aqueous conversion of [Cu(C2O4)(H2O)4] (octahedral, doublet, ligand bound by 2 carboxyl O) to [Cu(C2O4)(H2O)3] (square pyramidal, doublet, ligand bound by 2 carboxyl O), balanced by liquid water; ligand, in any protonation state: oxalate by r²SCAN-D4/SMD//B3LYP-D4 with no outer waters (remark: not checked against measurements) → standard free energy change ΔG° at 25 °C -4.5 kJ/mol
bare germanium (001) wafer surface, 2×1 reconstructed, reaction Si3H8(g) → SiH(SiH3)2* + H* (dissociative adsorption) at the two atoms of one dimer (bare Ge and bare Ge), 2.56 nm² cell by rev-vdW-DF2//r²SCAN+rVV10 (remark: r2SCAN+rVV10 missed its lab check on barriers) → Ea from the adsorbed state 0.55 eV, transition-state energy relative to the separated reactants -0.09 eV, Ea,rev 1.56 eV, maximum uphill energy along the reaction pathway, from any state to any later one 0.55 eV
gaseous FeCpCl(CO)2, name: dicarbonylchloro(cyclopentadienyl)iron by ωB97M-V without VV10//ωB97X-D3(BJ) (remark: not checked against measurements) → electronic contribution to the mean static polarizability 17.7 Å³
a free-standing (10-10) film of 12 cation layers cut from α (corundum, R-3c) Al2O3, indexed on a 4.8 × 4.8 × 13.0 Å cell, with 6 H2O taken up on each face per 62 Å² cell by PBEsol on r²SCAN+rVV10 geometries (remark: not checked against measurements) → excess energy over the bulk corundum-type α phase (space group R-3c) and isolated H2O at 0 K -62.3 meV per cation
OH-terminated m-HfO2(-111) (terminal OH: 2.3 nm⁻², bridging OH: 2.3 nm⁻²), surface Hf atom (bonded to 6 O, and to O of the adsorbate; 1.8 Å below the adsorbate-free surface's top heavy atom) beside intact adsorbed CO2, coverage 0.76 per nm² by HSE06 ΔSCF on r²SCAN+rVV10 geometries (remark: its lab check passed, but had no case like this; at best metastable, as a reacted form is lower; less sure for a transition metal in a compound) → EB(Hf 4f7/2) − EB(substrate Hf 4f7/2) 0.23 eV
CoAl (space group Pm-3m), unsupported (110) film with a thickness of 0.8 nm, made, 4 atomic layers, with 8.9 O atoms/nm² adsorbed in an ordered layer on the top face by PBEsol → perpendicular offset Δz of O above the highest-lying atom of the film 0.86 Å, minimum distance between adsorbed O and its nearest Al neighbor 1.80 Å, minimum distance between adsorbed O and its nearest Co neighbor 1.88 Å
self-supporting (001)-cut sheet of tetragonal anatase (I41/amd) TiO2 made up of 5 layers of cations, bare by r²SCAN+rVV10 (remark: not checked against measurements) → effective CN in cation plane 1, numbered from the surface inward and averaged over both faces 4.2, effective CN in cation plane 2, numbered from the surface inward and averaged over both faces 6.0, effective CN in cation plane 3, numbered from the surface inward and averaged over both faces 6.0
the gas-phase ligand exchange Ru(C2H5)Cp(CO)2 + AlCl3 → Ru(C2H5)Cl(CO)2 + AlCpCl2 by ωB97M-V//ωB97X-D3(BJ) (remark: not checked against measurements) → ΔrH(298 K) 156.2 kJ/mol, ΔrG(100 °C, 1 bar) 143.7 kJ/mol, ΔrG(200 °C, 1 bar) 140.2 kJ/mol, ΔrG(300 °C, 1 bar) 136.8 kJ/mol, ΔrG(400 °C, 1 bar) 133.3 kJ/mol
β-Si3N4(0001) with NH2 and NH coverages of 6.0 and 6.0 nm⁻², gain peak (mostly the antisymmetric deformation of CH3 bonded to N) in the infrared difference spectrum (after less before, reacting groups only, field normal to the surface, 20 cm-1 line width) of the step N-H* + SiMe2(NMe2)2 → N-SiMe2(NMe2)* + HNMe2, 1.5 nm² cell by r²SCAN+rVV10 (remark: not checked against measurements; the product may have lower forms) → infrared intensity per cell of a single line as high as the gain peak 14 km/mol
CH3CH2O on Ru(0001) by RPBE//rev-vdW-DF2 (remark: the same calculation in rev-vdW-DF2 missed its lab check) → ΔEf (vs. CH4(g), H2O(g), H2(g)) 1.83 eV
process that consumes MoI4(g) and 2 H2(g) and evolves 4 HI(g) per atom of solid molybdenum deposited by RPBE//rev-vdW-DF2 (remark: this method missed its lab check, putting depositions too far uphill) → electronic energy change of the reaction, ΔE 1.13 eV, ΔG at 200 °C with each gas at 1 bar 0.39 eV, ΔG at 300 °C with each gas at 1 bar 0.26 eV, ΔG at 400 °C with each gas at 1 bar 0.13 eV
[Ta(HPO4)(OH)3(H2O)2](aq) + H3PO4(aq) = [Ta(H2PO4)2(OH)3(H2O)](aq) + H2O, ligand, in any protonation state: phosphate by ωB97M-V/SMD//B3LYP-D4 with 12 explicit outer waters (remark: not checked against measurements, and ωB97M-V/SMD's mean absolute error on binding constants is 1.8 log units) → logarithm of the equilibrium constant (log_10 K) at 25 °C -1.2, ΔrG⦵(25 °C) 6.6 kJ/mol
amorphous SiO2 surface with 4.1 OH groups per nm², band of the O-H stretch of OH bonded to Si (2 modes per cell) at the reacting site before the step O-H* + Si2Cl6 → O-Si(SiCl3)Cl2* + HCl (SiCl3 = trichlorosilyl), 1.5 nm² cell by r²SCAN+rVV10 (remark: one small patch, and a learned potential made the glass) → average interatomic distance in the bonds that stretch 0.959 Å, Cartesian IFC between the bonded atoms in the bond direction 50.8 eV/Å²
Cu (space group Fm-3m), free-standing 1.07 nm thick (100) film, 6 atomic layers, 300 K, current along [001] by PBEsol on rescaled r²SCAN geometries (remark: not checked against measurements) → Sharvin conductance per unit width with EF shifted by -0.2 eV 13.7 G₀/nm, Sharvin conductance per unit width with EF shifted by -0.1 eV 13.7 G₀/nm, Sharvin conductance per unit width with EF shifted by +0.1 eV 14.3 G₀/nm, Sharvin conductance per unit width with EF shifted by +0.2 eV 14.9 G₀/nm
(10-10) surface of AlN with one NH2 group on each outermost aluminum atom and one hydrogen atom on each outermost nitrogen atom, reaction N-AlMe2* + NH2 → N-AlMe(CH2)* + NH3 (hydrogen abstraction by a radical; following N-H* + AlMe3 → N-AlMe2* + CH4; the grafted Al is bonded to one N and one NH2 of the surface), 0.93 nm² cell by rev-vdW-DF2//r²SCAN+rVV10 (remark: not checked against measurements) → activation energy Ea measured from the adsorbed state 0.01 eV, transition-state energy relative to the separated reactants -0.18 eV, backward activation energy from the adsorbed product complex 0.56 eV, effective barrier with desorption included (largest climb from any state to a later one along the reaction path) 0.19 eV
wurtzite GaN containing 33.3 at.% lutetium relative to total cations, (0001) film at -3% biaxial strain, one quasi-random Ga32Lu16N48 cell by r2SCAN (remark: not checked against measurements) → longitudinal bulk acoustic wave velocity along the c axis, open circuit 6.06 km/s
amorphous In-Ga-Zn oxide (In:Ga:Zn = 2:1:1), O atom (bonded to 2 In, 1 Ga and 1 Zn at 1.89 to 2.28 Å), defect-free, quenched sample 2 by LAK on r²SCAN geometries (remark: such values missed their lab check; a learned potential made the glass) → oxygen-17 quadrupolar coupling C_Q -1.89 MHz
aqueous [Zn(HO2)(H2O)5]⁺, octahedral, singlet, ligand bound by 1 O, protonated at O; ligand, in any protonation state: peroxide by B3LYP-D4/C-PCM with no outer waters → bond distance R(Zn–O) to the ligand 2.010 Å, shortest Zn–Ow bond distance 2.140 Å, length of the longest zinc–water bond 2.181 Å
amorphous Al2O3 on amorphous InGaZn4O7, Al atom (bonded to 5 O at 1.83 to 1.94 Å; 3.7 Å from the defect's centre; 3.6 Å into the amorphous Al2O3 from the interface) at an O vacancy with added 2 H (charge +2; 0.1 Å into the amorphous Al2O3 from the interface) in a stack by r²SCAN ΔSCF on HSE06 geometries (remark: atoms' shifts narrowly missed their lab check; one small model of the interface; includes a wider rearrangement of the stack; atoms move off their sites; the frozen core made Al's shifts 12% off in test molecules) → EB(Al 2p, with defect) − EB(Al 2p, same atom without defect) 1.39 eV
gaseous Cu(OH), name: hydroxocopper by ωB97M-V without VV10//ωB97X-D3(BJ) (remark: not checked against measurements) → electronic contribution to the mean static polarizability 4.55 Å³
amorphous MoO3 with 4.1 OH per nm² (a model of molybdenum's native oxide), reaction C3H9OSi* + H* → C3H10OSi at a full inhibitor layer of (dimethylamino)trimethylsilane (bound by SiMe3(NMe2) + H* → SiC3H9* + C2H7N; 2.7 per nm²), 1.46 nm² cell by HSE06-D3(BJ)//r²SCAN+rVV10 (remark: r2SCAN+rVV10 missed its lab check on layers' densities and losses; one patch of a glass that a learned potential made) → energy change of reaction, with the products still adsorbed 0.25 eV, ΔE_rxn (separated products) 0.83 eV, by-product desorption energy 0.58 eV
cleavage of the Si–O bond by aqueous F⁻ in the Si(OH)F2-OSiH3 cluster model of SiO2, 6 further explicit waters, etchant at 1 mol/L, associative path by LC-ωPBE-D3(BJ)/SMD//B3LYP-D4 (remark: this method missed its lab check) → ΔG of TS5 (Si–O cleavage) vs. separated reactants at 25 °C 26.6 kJ/mol, G(product complex) − G(separated reactants) at 25 °C -8.1 kJ/mol
one Ti atom on free-standing pristine monolayer 1T-TiS2 by rev-vdW-DF2 on r²SCAN+rVV10 geometries (remark: the same calculation in r2SCAN+rVV10 missed its lab check) → binding energy at the global-minimum site with respect to the free atom, positive if bound 5.93 eV, transition-state energy relative to the isolated atom, for passage through the sheet -4.24 eV
Os2Al3 (space group I4/mmm), Al-site Cl, Al 4e site by RPBE (remark: not checked against measurements) → E_f − E_f,min for Cl sites, Os-rich limit bounded by zero native defect formation energy 0.00 eV, E_f − E_f,min for Cl sites, Al-rich limit bounded by zero native defect formation energy 1.07 eV, formation energy relative to the most stable Cl site, at the midpoint of the chemical potential range 0.00 eV